Computed values

indium zinc oxide (amorphous, 1 In per 1 Zn), O atom (bonded to 2 In and 2 Zn; 2.97 Å from the defect) at interstitial H (charge -1; as H on metal; nearest metals Zn at 1.6 Å, Zn at 1.6 Å, In at 2.9 Å, In at 2.9 Å and In at 3.2 Å) by LAK on r²SCAN geometries (remark: such values missed their lab check; a learned potential made the glass; usually not the lowest form at this charge; includes a lasting rearrangement of the glass) -> C_Q(¹⁷O) -3.75 MHz
amorphous In-Ga-Zn oxide (In:Ga:Zn = 4:1:1), O atom (bonded to 2 In and 1 Zn; to 3 In and 1 Zn without the defect; 3.88 Å from the defect) at interstitial H (charge -1; as a hydroxyl; nearest metals Zn at 2.4 Å, In at 2.6 Å, In at 2.7 Å, In at 3.0 Å and In at 3.3 Å) by LAK on r²SCAN geometries (remark: such values missed their lab check; a learned potential made the glass; metals trap two of the electrons, and in HSE06 such forms are almost never as stable as charge +1; includes a lasting rearrangement of the glass; the sign means little, as η is near 1) -> C_Q(¹⁷O) -4.03 MHz
gallium zinc oxide (amorphous, 1 Ga per 5 Zn), O atom (bonded to 1 Ga and 3 Zn; 2.80 Å from the defect) at an O vacancy holding two H (charge +2; as one H on metal and a hydroxyl; the missing O was bonded to 1 Ga and 3 Zn; nearest metals Ga at 1.7 Å, Zn at 2.1 Å, Zn at 2.1 Å, Zn at 2.3 Å and Zn at 3.4 Å) by LAK on r²SCAN geometries (remark: such values missed their lab check; a learned potential made the glass) -> C_Q(¹⁷O) 1.80 MHz
indium gallium oxide (amorphous, 1 In per 1 Ga), O atom (bonded to 2 In and 2 Ga at 1.87 to 2.23 Å), pristine, quenched model 6 by HSE06 on r²SCAN geometries (remark: such values missed their lab check; a learned potential made the glass) -> C_Q(¹⁷O) 2.47 MHz